Computed values

Crystal & Case & Functional & Remark & Result \\
\hline
O interstitial near the amorphous HfO$_2$/amorphous InGaZn$_4$O$_7$ interface & 0.1 Å into the amorphous InGaZn4O7 from interface 2, bonded to 2 O at charge +2, bonded to 1 Ga + 1 Hf + 1 Zn at charge -2 & HISS & one site in one model; the same calculation in HSE06 missed its lab check & thermodynamic charge-state transition energy (+1/0) measured from the valence band top of amorphous InGaZn$_4$O$_7$ 2.04 eV \\
Zn_Al defect near the interface between amorphous Al$_2$O$_3$ and the amorphous InGaZn$_4$O$_7$ beneath it & 5.1 Å into the amorphous Al2O3 from interface 2, at a site bonded to 5 O & r²SCAN & one site in one model; a metastable level in HSE06; the same calculation in HSE06 missed its lab check & thermodynamic charge-state transition energy (0/-1) measured from the valence band top of amorphous InGaZn$_4$O$_7$ 0.34 eV \\